InMg$_{2}$Zn [Cmmm] by GGA-PBEsol → lowest optical phonon at the zone centre (negative if imaginary) 41.92 cm⁻¹
Cs3PO2S2 [Imm2] by PET-OMat-S (machine-learned potential) → lowest optical phonon at the zone centre (negative if imaginary) -31.91 cm⁻¹
AgCdY$_{2}$ [P4/mmm], (001) plane strained biaxially by -2.4% by MACE-MPA-0 (machine-learned potential) → lowest optical phonon at the zone centre (negative if imaginary) 80.38 cm⁻¹
F$_{2}$OS [Pca2$_{1}$] by PET-OMAD-S+D3(BJ) (machine-learned potential) → lowest optical phonon at the zone centre (negative if imaginary) 25.30 cm⁻¹
AlAuRh$_{2}$ [P4/mmm] by r2SCAN meta-GGA → lowest optical phonon at the zone centre (negative if imaginary) 63.97 cm⁻¹
MgSSe$_{2}$Zn$_{2}$ [I$\bar{4}$m2] by PET-OMAD-S (machine-learned potential) → lowest optical phonon at the zone centre (negative if imaginary) 60.29 cm⁻¹
Al$_{2}$InP$_{2}$Sb [I$\bar{4}$m2], external pressure of 4 GPa by r2SCAN meta-GGA → lowest optical phonon at the zone centre (negative if imaginary) 71.55 cm⁻¹, mean lattice thermal conductivity at 300 K 31.94 W/(m K), lattice thermal conductivity across the c axis at 300 K 36.08 W/(m K), mean lattice thermal conductivity at 300 K with a single isotope of each element 32.30 W/(m K)
Mg$_{2}$Ta$_{2}$Ti [I4/mmm] by r2SCAN meta-GGA → lowest optical phonon at the zone centre (negative if imaginary) 52.87 cm⁻¹
Cu$_{3}$InY$_{2}$ [Cm] by MACE-MPA-0 (machine-learned potential) → lowest optical phonon at the zone centre (negative if imaginary) 76.74 cm⁻¹
monoclinic ordered GeS0.5Se0.5Te [C2] by GGA-PBEsol → lowest optical phonon at the zone centre (negative if imaginary) 45.17 cm⁻¹, mean lattice thermal conductivity at 300 K 1.056 W/(m K), mean lattice thermal conductivity at 300 K with a single isotope of each element 1.067 W/(m K)
GaInSb$_{2}$ [P$\bar{4}$m2], [110], [001] shear strain component = +3.6% by r2SCAN meta-GGA → lowest optical phonon at the zone centre (negative if imaginary) 37.99 cm⁻¹
Cd$_{2}$SeTe$_{3}$Zn$_{2}$ [P$\bar{4}$m2] by DFT-LDA → lowest optical phonon at the zone centre (negative if imaginary) 31.47 cm⁻¹
MnP-type GePt [Pnma], (100) plane strained biaxially by -0.75% by r2SCAN meta-GGA → lowest optical phonon at the zone centre (negative if imaginary) 39.95 cm⁻¹
HfPdPtZn [I$\bar{4}$m2] by HSE06 hybrid DFT → lowest optical phonon at the zone centre (negative if imaginary) 105.9 cm⁻¹
C49 Si$_{2}$Zr, external pressure of 6 GPa by r2SCAN meta-GGA → lowest optical phonon at the zone centre (negative if imaginary) 168.8 cm⁻¹
O$_{2}$Zr [R$\bar{3}$m] by rVV10 → lowest optical phonon at the zone centre (negative if imaginary) 110.5 cm⁻¹